DFT results

Task: estimate the r2SCAN+rVV10 result for K2NaSbCl6 [P21/c, #14].
Answer: atomic volume 28 Å³ per atom